Simulation summary

| Compound | Space group | System | Method | Remark | Result |
|---|---|---|---|---|---|
| cubic Ni2In | Fd-3m | - | LDA | - | N(E) within ~0.2 eV of E_F 1.208 states/eV per atom; shear modulus (VRH average) 33.85 GPa; polycrystalline Young's modulus (Hill) 95.40 GPa; elastic tensor component C11 215.7 GPa; elastic tensor component C12 154.2 GPa; elastic tensor component C44 36.11 GPa |
| BaAgGa3 | I4mm | - | vdW-DF-C09 | - | N(E) within ~0.2 eV of E_F 0.408 states/eV per atom |
| TiAgZnAl | Pmmm | - | HSE06 | doubtful: it relaxed to a cell whose proportions differ from the given one's by over 8% | N(E) within ~0.2 eV of E_F 0.432 states/eV per atom; Fermi velocity averaged over the Fermi surface 5.361 10⁵ m/s; shear modulus (VRH average) 36.59 GPa; polycrystalline Young's modulus (Hill) 98.69 GPa; polycrystalline Poisson's ratio ν (Hill average) 0.349; longitudinal wave speed c_L in a polycrystal 4.943 km s⁻¹ |
| Y2Ni2Te | P-6m2 | - | AM05 | - | N(E) within ~0.2 eV of E_F 1.199 states/eV per atom |
| Be2Pb2BiSb3 | C2 | - | TM | - | N(E) within ~0.2 eV of E_F 0.145 states/eV per atom |
| trigonal Ge2Si3C3 | P3m1 | sheared by +3% between the [11-20] and [1-100] axes | r2SCAN | - | N(E) within ~0.2 eV of E_F 0.211 states/eV per atom; E(ε) − E(0) 4.242 meV atom⁻¹; σ_shear 3.481 GPa |
| cubic RuNiPt2 | Fm-3m | - | r2SCAN | - | N(E) within ~0.2 eV of E_F 1.050 states/eV per atom; Fermi velocity averaged over the Fermi surface 3.163 10⁵ m/s; spin polarisation of the electronic states near the Fermi level -13.22 %; highest spin magnetic moment among all atomic sites 1.827 μ_B |
| tetragonal Ta3WMo2 | P4/mmm | - | vdW-DF3-opt1 | - | N(E) within ~0.2 eV of E_F 0.647 states/eV per atom |
| hexagonal Ti2VC | P63/mmc | - | PBEsol+SOC | - | N(E) within ~0.2 eV of E_F 1.119 states/eV per atom |
| tetragonal PtPdSi4 | P4/mmm | P = 5 GPa | HISS | - | N(E) within ~0.2 eV of E_F 0.159 states/eV per atom |
| B2 PdCu | Pm-3m | - | WC | - | N(E) within ~0.2 eV of E_F 0.925 states/eV per atom; Fermi velocity averaged over the Fermi surface 3.198 10⁵ m/s |
| tetragonal Nb2PtAu | P4/mmm | - | PBEsol | doubtful | N(E) within ~0.2 eV of E_F 0.687 states/eV per atom; Fermi velocity averaged over the Fermi surface 4.530 10⁵ m/s |
| tetragonal In2Si | I4/mcm | - | PBEsol | - | N(E) within ~0.2 eV of E_F 0.397 states/eV per atom; directionally averaged bare plasma frequency 9.042 eV; basal-plane Drude plasma energy ħω_p 8.564 eV; c-axis Drude plasma frequency 9.929 eV; orientation-averaged ρλ product 7.732 10⁻¹⁶ Ω m²; resistivity–mean free path product in the basal plane 8.470 10⁻¹⁶ Ω m² |
| trigonal LaZrCo2Si2 | P-3m1 | - | r2SCAN | - | N(E) within ~0.2 eV of E_F 0.727 states/eV per atom |
| tetragonal YTiO | P4/nmm | - | OFR2 | - | N(E) within ~0.2 eV of E_F 0.912 states/eV per atom |
| trigonal NiCu3Ga2 | P-3m1 | - | HSE06 | - | N(E) within ~0.2 eV of E_F 0.375 states/eV per atom |
| monoclinic EuSrSb2As2 | Pm | - | PBEsol+SOC | - | N(E) within ~0.2 eV of E_F 0.840 states/eV per atom; highest spin magnetic moment among all atomic sites 6.423 μ_B; maximum magnitude of the site-projected orbital moment 0.395 μ_B |
| tetragonal BaZnAl3 | I4mm | - | PBEsol | - | N(E) within ~0.2 eV of E_F 0.340 states/eV per atom; shear modulus (VRH average) 41.24 GPa; polycrystalline Young's modulus (Hill) 99.74 GPa; elastic tensor component C11 104.3 GPa; elastic tensor component C12 20.53 GPa; elastic tensor component C13 43.76 GPa |
| hexagonal La2InN | P63/mmc | - | AM05 | - | N(E) within ~0.2 eV of E_F 1.135 states/eV per atom |
| PbGe3Si6 | Imm2 | - | r²SCAN+rVV10 | - | N(E) within ~0.2 eV of E_F 0.050 states/eV per atom |
| trigonal TiTa2CN2 | P-3m1 | - | LDA | - | N(E) within ~0.2 eV of E_F 0.435 states/eV per atom |
| hexagonal RuB | P63/mmc | - | PBEsol+SOC | - | N(E) within ~0.2 eV of E_F 0.773 states/eV per atom; Fermi velocity averaged over the Fermi surface 3.797 10⁵ m/s |
| hexagonal Ta2TiB6 | P6/mmm | - | LDA (VWN) | - | N(E) within ~0.2 eV of E_F 0.253 states/eV per atom |
| trigonal MgYCu2Ga2 | P-3m1 | fixed MgYIr2Ga2 cell | r²SCAN+rVV10 | - | N(E) within ~0.2 eV of E_F 0.473 states/eV per atom |
| monoclinic ZrWS4 | Cm | - | LDA | - | N(E) within ~0.2 eV of E_F 0.531 states/eV per atom |
| tetragonal MoCo2Al3 | P4/mmm | - | LDA | - | N(E) within ~0.2 eV of E_F 0.724 states/eV per atom |
| orthorhombic PdSi | Cmcm | - | r²SCAN-L | - | N(E) within ~0.2 eV of E_F 0.299 states/eV per atom; Fermi velocity averaged over the Fermi surface 5.407 10⁵ m/s |
| TaMoSi2C4 | P3m1 | at 4 GPa | optB88-vdW | - | N(E) within ~0.2 eV of E_F 0.434 states/eV per atom |
| cubic MgYAuGa | F-43m | uniaxially strained by +2% along [110] | HSE06 | doubtful | N(E) within ~0.2 eV of E_F 0.304 states/eV per atom; Fermi velocity averaged over the Fermi surface 8.814 10⁵ m/s |
| tetragonal YTi2Ga4 | I4/mmm | - | vdW-DF3-opt2 | doubtful: the average over energy may be far from the value at the Fermi level itself, and can even change the other way | N(E) within ~0.2 eV of E_F 0.783 states/eV per atom |
| perovskite Ti3AlC | - | - | HSE06 | - | N(E) within ~0.2 eV of E_F 0.425 states/eV per atom |
| trigonal Pt3CuAl2 | P3m1 | +3.6% biaxial strain parallel to (0001), zero out-of-plane strain | r²SCAN+D3(BJ)-ATM | - | N(E) within ~0.2 eV of E_F 0.476 states/eV per atom; E(ε) − E(0) 40.84 meV atom⁻¹; mean biaxial stress (tension positive) 11.23 GPa |